Relaxed structures from a DFT study of W on Si's site at the Si core of the Frank partial of vacancy type in SiC (P63mc)

They can include metastable forms and reference structures, such as a clean host or a free molecule. Learned potentials proposed many of the starting structures, and made any amorphous part.

The defect in the perfect supercell (C384Si383W, charge -2, net moment 3.8 μB), relaxed in r2SCAN:
768
Lattice="15.992 -20.1532 0 15.992 20.1532 0 0 0 12.3107" pbc="T T T"
Si 15.995 -20.13 0
Si 17.768 -17.629 0.001
C 17.769 -15.731 0.001
Si 15.99 -15.112 0
C 10.661 -13.226 0
C 15.992 -13.222 0
C 21.324 -13.223 -0.001
Si 14.215 -12.594 0
Si 19.546 -12.594 0
Si 15.993 -10.076 -0.001
Si 21.324 -10.077 -0.001
C 10.663 -8.189 0
C 15.992 -8.188 0
C 21.323 -8.188 0
Si 7.108 -7.559 0
Si 12.438 -7.557 0
Si 17.769 -7.558 0
Si 23.1 -7.558 0.001
C 7.114 -5.667 0
C 12.44 -5.663 0.001
C 17.768 -5.663 0.002
C 23.098 -5.664 0.002
Si 5.331 -5.044 0.005
Si 10.662 -5.04 0.001
Si 15.992 -5.039 0.002
Si 21.323 -5.039 0.002
Si 26.655 -5.039 0.001
C 10.667 -3.151 -0.001
C 15.993 -3.151 0
C 21.321 -3.151 0.001
C 26.648 -3.15 0.001
Si 14.216 -2.521 0
Si 19.546 -2.52 0
Si 24.876 -2.52 0.001
C 24.875 -0.625 -0.001
Si 5.332 0 -0.001
Si 15.993 -0.002 -0.001
Si 21.324 -0.002 -0.001
Si 26.655 -0.002 -0.001
C 5.335 1.893 0
C 10.663 1.887 0
C 15.993 1.886 0
C 21.323 1.886 0
C 26.653 1.888 0
Si 7.109 2.519 -0.001
Si 12.439 2.517 0
Si 17.769 2.517 0
Si 23.1 2.518 0.001
Si 28.432 2.52 0
C 7.11 4.415 0.001
C 12.438 4.411 0.002
C 17.768 4.411 0.002
C 23.099 4.412 0.002
C 28.429 4.417 0.001
Si 5.332 5.041 0.001
Si 10.661 5.036 0.001
Si 15.992 5.035 0.002
Si 21.323 5.036 0.002
Si 26.653 5.037 0.002
C 10.661 6.923 0.001
C 15.992 6.922 0.001
C 21.323 6.923 0
Si 8.885 7.556 0
Si 14.216 7.554 0
Si 19.546 7.555 0
Si 24.877 7.557 0
C 14.215 9.446 -0.001
C 8.885 9.451 -0.001
Si 10.662 10.075 -0.001
Si 15.993 10.074 -0.001
C 10.66 11.962 0
C 15.991 11.957 -0.001
Si 12.44 12.594 0.001
C 12.435 14.488 0.002
Si 15.996 15.112 0.013
Si 15.105 -17.628 1.539
C 15.102 -15.73 1.541
Si 13.326 -15.113 1.54
Si 18.659 -15.113 1.54
C 13.326 -13.223 1.539
C 18.658 -13.222 1.539
Si 11.55 -12.595 1.539
Si 16.881 -12.594 1.539
C 11.551 -10.7 1.537
C 16.882 -10.699 1.537
C 22.212 -10.7 1.538
Si 7.996 -10.078 1.538
Si 13.327 -10.076 1.538
Si 18.659 -10.076 1.538
C 7.998 -8.192 1.539
C 13.328 -8.188 1.539
C 18.658 -8.188 1.539
C 23.988 -8.189 1.539
Si 9.773 -7.558 1.539
Si 15.104 -7.557 1.539
Si 20.434 -7.557 1.539
Si 25.766 -7.558 1.54
C 9.777 -5.664 1.54
C 15.104 -5.663 1.541
C 20.433 -5.663 1.541
C 25.763 -5.664 1.541
Si 7.998 -5.041 1.54
Si 13.327 -5.039 1.54
Si 18.657 -5.039 1.541
Si 23.988 -5.04 1.541
C 2.83 -3.197 1.538
C 8.006 -3.152 1.539
C 13.329 -3.151 1.539
C 18.657 -3.151 1.539
C 23.984 -3.151 1.54
C 29.317 -3.147 1.541
Si 6.226 -2.521 1.538
Si 11.552 -2.521 1.539
Si 16.881 -2.52 1.539
Si 22.211 -2.521 1.539
Si 27.542 -2.52 1.54
C 6.224 -0.624 1.537
C 11.553 -0.626 1.537
C 16.882 -0.626 1.537
C 22.211 -0.626 1.538
C 27.541 -0.623 1.538
C 0.89 -0.47 1.537
Si 2.665 0.022 1.536
Si 7.997 -0.002 1.538
Si 13.328 -0.002 1.538
Si 18.658 -0.002 1.538
Si 23.989 -0.002 1.538
Si 29.324 -0.001 1.538
C 2.682 1.916 1.539
C 7.999 1.888 1.539
C 13.328 1.886 1.539
C 18.658 1.886 1.539
C 23.988 1.887 1.539
C 29.318 1.892 1.539
Si 4.448 2.531 1.539
Si 9.773 2.518 1.539
Si 15.104 2.517 1.539
Si 20.435 2.517 1.539
Si 25.766 2.518 1.539
C 4.449 4.425 1.54
C 9.774 4.412 1.54
C 15.103 4.411 1.541
C 20.434 4.411 1.541
C 25.764 4.414 1.541
Si 7.996 5.037 1.54
Si 13.326 5.036 1.54
Si 18.657 5.036 1.54
Si 23.988 5.037 1.54
C 7.996 6.926 1.54
C 13.326 6.922 1.54
C 18.658 6.922 1.539
C 23.988 6.925 1.539
Si 6.22 7.558 1.539
Si 11.55 7.555 1.539
Si 16.881 7.555 1.539
Si 22.212 7.555 1.539
C 11.549 9.447 1.538
C 16.882 9.446 1.538
C 22.213 9.448 1.538
Si 7.997 10.076 1.538
Si 13.327 10.072 1.538
Si 18.658 10.075 1.538
C 13.323 11.954 1.54
C 18.66 11.958 1.539
Si 15.101 12.593 1.539
Si 20.441 12.59 1.539
C 15.09 14.475 1.541
C 20.447 14.466 1.54
Si 13.331 15.114 1.54
Si 18.645 15.113 1.541
W 16.88 17.587 1.544
Si 15.993 -20.13 3.075
C 15.984 -18.237 3.091
Si 17.769 -17.628 3.077
C 17.769 -15.731 3.08
Si 15.991 -15.112 3.081
C 10.661 -13.226 3.078
C 15.992 -13.222 3.079
C 21.324 -13.223 3.079
Si 14.215 -12.594 3.078
Si 19.546 -12.594 3.078
C 8.886 -10.702 3.076
C 14.216 -10.699 3.076
C 19.547 -10.699 3.076
Si 10.662 -10.077 3.077
Si 15.993 -10.076 3.076
Si 21.324 -10.077 3.077
C 10.663 -8.189 3.078
C 15.992 -8.187 3.078
C 21.323 -8.188 3.078
Si 7.108 -7.559 3.078
Si 12.438 -7.558 3.078
Si 17.769 -7.557 3.078
Si 23.1 -7.558 3.078
C 7.114 -5.667 3.08
C 12.44 -5.663 3.08
C 17.768 -5.663 3.08
C 23.097 -5.664 3.079
Si 5.331 -5.044 3.075
Si 10.662 -5.04 3.079
Si 15.992 -5.039 3.079
Si 21.322 -5.039 3.079
Si 26.655 -5.039 3.08
C 5.366 -3.155 3.091
C 10.667 -3.151 3.078
C 15.993 -3.151 3.078
C 21.321 -3.151 3.078
C 26.647 -3.151 3.079
Si 3.594 -2.519 3.084
Si 8.889 -2.522 3.078
Si 14.216 -2.52 3.078
Si 19.546 -2.52 3.078
Si 24.875 -2.521 3.078
C 3.56 -0.62 3.076
C 8.889 -0.625 3.076
C 14.217 -0.626 3.076
C 19.546 -0.626 3.076
C 24.875 -0.625 3.077
C 30.204 -0.619 3.08
Si 5.332 0 3.076
Si 10.663 -0.002 3.076
Si 15.993 -0.002 3.076
Si 21.323 -0.002 3.076
Si 26.655 -0.002 3.077
C 5.335 1.892 3.078
C 10.663 1.887 3.078
C 15.993 1.886 3.078
C 21.323 1.886 3.078
C 26.653 1.888 3.078
Si 7.109 2.519 3.079
Si 12.439 2.517 3.078
Si 17.769 2.517 3.078
Si 23.1 2.518 3.078
Si 28.432 2.519 3.078
C 7.109 4.415 3.08
C 12.438 4.411 3.079
C 17.768 4.411 3.079
C 23.099 4.412 3.079
C 28.429 4.416 3.08
Si 5.332 5.041 3.08
Si 10.661 5.036 3.079
Si 15.992 5.035 3.079
Si 21.323 5.036 3.079
Si 26.653 5.037 3.079
C 10.661 6.923 3.078
C 15.992 6.922 3.078
C 21.323 6.923 3.078
Si 8.885 7.556 3.078
Si 14.215 7.555 3.078
Si 19.546 7.555 3.078
Si 24.877 7.557 3.078
C 14.216 9.446 3.077
C 19.547 9.447 3.077
C 8.885 9.451 3.077
Si 10.662 10.075 3.077
Si 15.993 10.074 3.077
Si 21.324 10.073 3.078
C 10.66 11.962 3.078
C 15.992 11.957 3.079
C 21.326 11.956 3.08
Si 12.44 12.594 3.078
Si 17.771 12.593 3.081
C 12.435 14.488 3.08
C 17.774 14.475 3.089
Si 15.997 15.111 3.068
Si 14.188 17.636 3.108
C 15.907 16.954 3.22
Si 15.1 -17.622 4.622
C 15.099 -15.727 4.623
Si 13.325 -15.112 4.62
Si 18.656 -15.113 4.618
C 13.325 -13.223 4.617
C 18.658 -13.223 4.618
Si 11.549 -12.594 4.617
Si 16.881 -12.594 4.617
C 11.551 -10.7 4.615
C 16.882 -10.699 4.615
C 22.212 -10.7 4.616
Si 7.997 -10.078 4.616
Si 13.327 -10.076 4.615
Si 18.659 -10.076 4.615
C 7.998 -8.191 4.617
C 13.328 -8.188 4.616
C 18.658 -8.188 4.617
C 23.987 -8.19 4.617
Si 9.773 -7.558 4.617
Si 15.104 -7.557 4.617
Si 20.434 -7.557 4.617
Si 25.765 -7.558 4.617
C 9.777 -5.664 4.619
C 15.104 -5.663 4.618
C 20.433 -5.663 4.618
C 25.761 -5.664 4.619
Si 7.998 -5.04 4.618
Si 13.327 -5.039 4.618
Si 18.657 -5.039 4.618
Si 23.987 -5.04 4.618
C 8.01 -3.151 4.622
C 13.33 -3.151 4.617
C 18.657 -3.151 4.617
C 23.984 -3.151 4.617
C 29.287 -3.156 4.636
C 2.665 -3.147 4.615
Si 6.234 -2.522 4.622
Si 11.553 -2.52 4.617
Si 16.881 -2.52 4.616
Si 22.21 -2.521 4.617
Si 27.528 -2.523 4.625
C 0.887 -0.619 4.618
C 6.225 -0.624 4.617
C 11.553 -0.626 4.615
C 16.882 -0.626 4.615
C 22.21 -0.626 4.615
C 27.538 -0.625 4.618
Si 2.664 -0.001 4.612
Si 7.998 -0.002 4.616
Si 13.328 -0.002 4.615
Si 18.658 -0.002 4.615
Si 23.988 -0.002 4.616
Si 29.319 0 4.616
C 2.666 1.892 4.616
C 7.999 1.888 4.617
C 13.328 1.886 4.617
C 18.658 1.886 4.616
C 23.987 1.887 4.617
C 29.316 1.893 4.62
Si 4.441 2.519 4.615
Si 9.774 2.518 4.617
Si 15.104 2.517 4.617
Si 20.435 2.517 4.617
Si 25.765 2.518 4.617
C 4.442 4.417 4.618
C 9.774 4.412 4.619
C 15.103 4.411 4.618
C 20.434 4.411 4.618
C 25.764 4.414 4.618
Si 7.996 5.037 4.618
Si 13.326 5.036 4.618
Si 18.657 5.036 4.618
Si 23.988 5.037 4.618
C 7.997 6.926 4.617
C 13.326 6.922 4.617
C 18.658 6.922 4.617
C 23.988 6.925 4.617
Si 6.22 7.558 4.617
Si 11.55 7.555 4.617
Si 16.881 7.555 4.617
Si 22.212 7.555 4.617
C 11.549 9.447 4.616
C 16.882 9.446 4.616
C 22.213 9.448 4.617
Si 7.997 10.076 4.616
Si 13.326 10.072 4.616
Si 18.659 10.072 4.617
C 13.322 11.955 4.617
C 18.659 11.954 4.619
Si 15.101 12.589 4.622
Si 20.433 12.595 4.616
C 15.096 14.464 4.626
C 20.436 14.489 4.617
Si 13.329 15.107 4.621
Si 18.654 15.114 4.613
Si 16.866 17.636 4.65
C 15.99 -18.26 6.157
Si 17.768 -17.634 6.155
C 17.767 -15.736 6.157
Si 15.99 -15.111 6.158
C 10.661 -13.226 6.156
C 15.993 -13.222 6.157
C 21.323 -13.226 6.156
Si 14.215 -12.594 6.156
Si 19.546 -12.595 6.156
C 8.886 -10.702 6.154
C 14.216 -10.699 6.154
C 19.547 -10.7 6.154
Si 10.662 -10.077 6.154
Si 15.993 -10.076 6.154
Si 21.324 -10.077 6.154
C 10.663 -8.189 6.155
C 15.993 -8.187 6.155
C 21.322 -8.188 6.156
Si 7.107 -7.558 6.155
Si 12.439 -7.557 6.156
Si 17.769 -7.557 6.156
Si 23.1 -7.558 6.156
C 7.11 -5.664 6.157
C 12.44 -5.663 6.157
C 17.769 -5.663 6.157
C 23.096 -5.664 6.157
Si 5.329 -5.039 6.155
Si 10.663 -5.039 6.157
Si 15.992 -5.039 6.157
Si 21.322 -5.039 6.157
Si 26.651 -5.041 6.158
C 10.668 -3.151 6.157
C 15.994 -3.151 6.155
C 21.32 -3.151 6.155
C 26.638 -3.152 6.161
C 5.336 -3.15 6.156
Si 3.553 -2.52 6.154
Si 8.891 -2.521 6.157
Si 14.217 -2.52 6.155
Si 19.545 -2.52 6.155
Si 24.87 -2.521 6.158
C 3.556 -0.623 6.154
C 8.889 -0.625 6.155
C 14.218 -0.626 6.154
C 19.546 -0.626 6.154
C 24.873 -0.625 6.155
C 30.206 -0.625 6.155
Si 0.001 0.001 6.154
Si 5.331 -0.002 6.154
Si 10.664 -0.002 6.154
Si 15.994 -0.002 6.154
Si 21.323 -0.002 6.154
Si 26.653 -0.002 6.155
C 5.332 1.889 6.155
C 10.664 1.887 6.155
C 15.993 1.886 6.155
C 21.322 1.886 6.155
C 26.651 1.888 6.156
Si 7.107 2.518 6.155
Si 12.439 2.518 6.156
Si 17.769 2.517 6.155
Si 23.1 2.518 6.156
Si 28.429 2.52 6.156
C 7.108 4.414 6.157
C 12.438 4.411 6.157
C 17.768 4.41 6.157
C 23.099 4.412 6.157
C 28.427 4.416 6.158
Si 5.33 5.037 6.157
Si 10.661 5.036 6.157
Si 15.992 5.035 6.157
Si 21.322 5.036 6.157
Si 26.652 5.038 6.157
C 10.661 6.924 6.156
C 15.992 6.922 6.156
C 21.323 6.923 6.156
Si 8.885 7.556 6.156
Si 14.216 7.554 6.156
Si 19.546 7.555 6.156
Si 24.877 7.557 6.156
C 14.216 9.446 6.155
C 19.548 9.447 6.155
C 8.885 9.45 6.154
Si 10.662 10.074 6.154
Si 15.995 10.072 6.155
Si 21.323 10.075 6.155
C 10.659 11.961 6.156
C 15.993 11.954 6.158
C 21.324 11.963 6.155
Si 12.438 12.593 6.156
Si 17.769 12.594 6.155
C 12.431 14.484 6.159
C 17.768 14.488 6.157
Si 15.986 15.108 6.154
C 15.986 16.998 6.179
Si 14.211 17.63 6.159
Si 15.103 -17.632 7.695
C 15.101 -15.735 7.696
Si 13.325 -15.114 7.696
Si 18.656 -15.115 7.696
C 13.326 -13.224 7.695
C 18.658 -13.225 7.695
Si 11.55 -12.595 7.694
Si 16.882 -12.593 7.694
C 11.551 -10.701 7.693
C 16.882 -10.698 7.693
C 22.212 -10.701 7.693
Si 7.996 -10.077 7.693
Si 13.328 -10.076 7.693
Si 18.659 -10.076 7.693
C 7.997 -8.19 7.694
C 13.328 -8.188 7.694
C 18.658 -8.188 7.694
C 23.986 -8.19 7.695
Si 9.773 -7.557 7.694
Si 15.104 -7.557 7.694
Si 20.434 -7.557 7.695
Si 25.764 -7.559 7.695
C 9.775 -5.663 7.695
C 15.105 -5.663 7.696
C 20.433 -5.663 7.696
C 25.758 -5.666 7.696
Si 7.996 -5.039 7.695
Si 13.328 -5.039 7.695
Si 18.657 -5.039 7.696
Si 23.985 -5.04 7.696
C 8.001 -3.15 7.694
C 13.331 -3.151 7.694
C 18.657 -3.151 7.695
C 23.978 -3.151 7.695
C 29.309 -3.153 7.695
C 2.668 -3.149 7.694
Si 6.22 -2.52 7.694
Si 11.555 -2.521 7.694
Si 16.881 -2.52 7.694
Si 22.207 -2.521 7.695
Si 27.537 -2.523 7.695
C 0.888 -0.623 7.693
C 6.222 -0.624 7.693
C 11.554 -0.626 7.692
C 16.882 -0.626 7.692
C 22.209 -0.626 7.693
C 27.539 -0.625 7.693
Si 2.665 -0.002 7.693
Si 7.997 -0.002 7.693
Si 13.329 -0.002 7.693
Si 18.658 -0.002 7.693
Si 23.987 -0.002 7.693
Si 29.319 -0.002 7.694
C 2.665 1.89 7.694
C 7.997 1.888 7.694
C 13.328 1.886 7.694
C 18.658 1.886 7.694
C 23.986 1.887 7.694
C 29.317 1.89 7.694
Si 4.441 2.518 7.694
Si 9.773 2.518 7.694
Si 15.104 2.517 7.694
Si 20.435 2.517 7.695
Si 25.764 2.519 7.695
C 4.442 4.415 7.696
C 9.773 4.412 7.696
C 15.103 4.411 7.696
C 20.434 4.411 7.696
C 25.762 4.414 7.696
Si 7.995 5.037 7.696
Si 13.327 5.036 7.696
Si 18.657 5.035 7.696
Si 23.987 5.037 7.696
C 7.996 6.926 7.695
C 13.327 6.922 7.695
C 18.658 6.921 7.695
C 23.988 6.925 7.695
Si 6.22 7.557 7.694
Si 11.55 7.555 7.695
Si 16.881 7.554 7.694
Si 22.211 7.556 7.694
C 11.55 9.448 7.693
C 16.883 9.444 7.693
C 22.213 9.45 7.693
Si 7.997 10.075 7.693
Si 13.328 10.073 7.694
Si 18.659 10.075 7.693
C 13.326 11.958 7.695
C 18.658 11.961 7.694
Si 15.104 12.592 7.695
Si 20.434 12.597 7.694
C 15.099 14.483 7.696
C 20.434 14.49 7.695
Si 13.324 15.11 7.696
Si 18.653 15.115 7.696
Si 16.877 17.63 7.695
C 15.99 -18.259 9.232
Si 17.768 -17.633 9.234
C 17.767 -15.736 9.235
Si 15.991 -15.111 9.233
C 10.661 -13.226 9.233
C 15.993 -13.222 9.232
C 21.323 -13.226 9.233
Si 14.215 -12.594 9.233
Si 19.546 -12.595 9.233
C 8.886 -10.702 9.231
C 14.216 -10.699 9.232
C 19.547 -10.7 9.232
Si 10.662 -10.077 9.232
Si 15.993 -10.076 9.232
Si 21.324 -10.077 9.232
C 10.663 -8.189 9.232
C 15.993 -8.187 9.233
C 21.322 -8.188 9.233
Si 7.107 -7.557 9.233
Si 12.439 -7.557 9.233
Si 17.769 -7.557 9.233
Si 23.1 -7.558 9.234
C 7.109 -5.664 9.234
C 12.44 -5.663 9.234
C 17.769 -5.663 9.235
C 23.096 -5.664 9.236
Si 5.329 -5.038 9.236
Si 10.663 -5.039 9.233
Si 15.992 -5.039 9.235
Si 21.322 -5.039 9.235
Si 26.651 -5.041 9.234
C 10.668 -3.151 9.231
C 15.994 -3.151 9.233
C 21.319 -3.151 9.234
C 26.639 -3.152 9.229
C 5.336 -3.15 9.232
Si 3.554 -2.521 9.235
Si 8.891 -2.521 9.231
Si 14.217 -2.52 9.233
Si 19.545 -2.52 9.234
Si 24.87 -2.521 9.232
C 3.556 -0.623 9.232
C 8.89 -0.625 9.231
C 14.218 -0.626 9.232
C 19.546 -0.626 9.232
C 24.873 -0.625 9.231
C 30.206 -0.624 9.232
Si 0.001 0.001 9.233
Si 5.331 -0.002 9.232
Si 10.664 -0.002 9.231
Si 15.993 -0.002 9.232
Si 21.323 -0.002 9.232
Si 26.653 -0.002 9.232
C 5.332 1.889 9.233
C 10.664 1.887 9.232
C 15.993 1.886 9.233
C 21.322 1.886 9.233
C 26.651 1.888 9.232
Si 7.107 2.518 9.233
Si 12.439 2.517 9.233
Si 17.769 2.517 9.233
Si 23.1 2.518 9.234
Si 28.429 2.519 9.233
C 7.107 4.414 9.235
C 12.438 4.411 9.235
C 17.768 4.41 9.235
C 23.098 4.412 9.235
C 28.427 4.416 9.234
Si 5.33 5.037 9.235
Si 10.661 5.036 9.234
Si 15.992 5.035 9.235
Si 21.322 5.036 9.235
Si 26.652 5.038 9.234
C 10.661 6.924 9.233
C 15.992 6.922 9.234
C 21.323 6.923 9.233
Si 8.885 7.556 9.233
Si 14.215 7.555 9.233
Si 19.546 7.555 9.233
Si 24.877 7.557 9.233
C 14.216 9.446 9.232
C 19.548 9.447 9.231
C 8.885 9.45 9.232
Si 10.662 10.074 9.232
Si 15.995 10.072 9.231
Si 21.323 10.075 9.232
C 10.659 11.961 9.233
C 15.994 11.954 9.231
C 21.324 11.963 9.232
Si 12.438 12.593 9.233
Si 17.769 12.595 9.235
C 12.431 14.485 9.233
C 17.768 14.488 9.234
Si 15.986 15.108 9.238
C 15.987 16.999 9.212
Si 14.212 17.631 9.231
Si 16.868 17.637 10.745
Si 15.1 -17.621 10.767
C 15.099 -15.727 10.769
Si 13.325 -15.112 10.772
Si 18.656 -15.113 10.773
C 13.325 -13.223 10.772
C 18.658 -13.223 10.772
Si 11.549 -12.594 10.772
Si 16.881 -12.594 10.772
C 11.551 -10.7 10.77
C 16.882 -10.699 10.77
C 22.212 -10.7 10.77
Si 7.997 -10.078 10.77
Si 13.327 -10.076 10.77
Si 18.659 -10.076 10.771
C 7.998 -8.191 10.771
C 13.328 -8.188 10.771
C 18.658 -8.188 10.772
C 23.987 -8.189 10.772
Si 9.773 -7.558 10.771
Si 15.104 -7.557 10.772
Si 20.434 -7.557 10.772
Si 25.766 -7.558 10.773
C 9.777 -5.664 10.772
C 15.104 -5.663 10.774
C 20.433 -5.663 10.774
C 25.761 -5.664 10.774
Si 7.998 -5.04 10.773
Si 13.327 -5.039 10.773
Si 18.657 -5.039 10.774
Si 23.987 -5.04 10.774
C 8.011 -3.151 10.766
C 13.33 -3.151 10.772
C 18.657 -3.151 10.773
C 23.984 -3.151 10.773
C 29.289 -3.155 10.755
C 2.666 -3.147 10.774
Si 6.234 -2.522 10.766
Si 11.553 -2.52 10.771
Si 16.881 -2.52 10.772
Si 22.21 -2.521 10.773
Si 27.529 -2.522 10.765
C 0.887 -0.619 10.768
C 6.226 -0.624 10.769
C 11.553 -0.626 10.77
C 16.882 -0.626 10.77
C 22.21 -0.626 10.771
C 27.538 -0.625 10.769
Si 2.664 -0.001 10.775
Si 7.998 -0.002 10.77
Si 13.328 -0.002 10.77
Si 18.658 -0.002 10.771
Si 23.988 -0.002 10.771
Si 29.32 0 10.771
C 2.666 1.893 10.772
C 7.999 1.888 10.771
C 13.328 1.886 10.772
C 18.658 1.886 10.772
C 23.987 1.887 10.772
C 29.316 1.892 10.769
Si 4.442 2.52 10.773
Si 9.774 2.518 10.771
Si 15.104 2.517 10.772
Si 20.435 2.517 10.772
Si 25.765 2.518 10.772
C 4.442 4.417 10.774
C 9.774 4.412 10.773
C 15.103 4.411 10.774
C 20.434 4.411 10.774
C 25.764 4.414 10.774
Si 7.996 5.037 10.773
Si 13.326 5.036 10.774
Si 18.657 5.036 10.773
Si 23.988 5.037 10.773
C 7.997 6.926 10.772
C 13.326 6.923 10.772
C 18.658 6.922 10.772
C 23.988 6.925 10.772
Si 6.22 7.558 10.771
Si 11.55 7.555 10.772
Si 16.881 7.555 10.772
Si 22.212 7.555 10.771
C 11.549 9.447 10.771
C 16.882 9.446 10.771
C 22.213 9.448 10.769
Si 7.997 10.076 10.771
Si 13.326 10.072 10.771
Si 18.659 10.072 10.77
C 13.323 11.955 10.772
C 18.659 11.955 10.77
Si 15.101 12.589 10.768
Si 20.433 12.595 10.773
C 15.096 14.465 10.766
C 20.436 14.488 10.773
Si 13.329 15.108 10.772
Si 18.654 15.115 10.777
C 15.911 16.956 12.176
C 15.983 -18.236 12.297
C 8.886 -10.702 12.309
C 14.216 -10.699 12.309
C 19.547 -10.699 12.309
Si 10.662 -10.077 12.309
C 5.365 -3.154 12.296
Si 3.59 -2.517 12.305
Si 8.889 -2.522 12.309
C 3.561 -0.619 12.309
C 8.888 -0.626 12.309
C 14.217 -0.626 12.309
C 19.546 -0.626 12.309
C 30.205 -0.62 12.307
Si 10.663 -0.002 12.309
C 19.548 9.446 12.309
Si 21.324 10.073 12.308
C 21.326 11.956 12.307
Si 17.771 12.594 12.308
C 17.774 14.476 12.302
Si 14.19 17.635 12.283
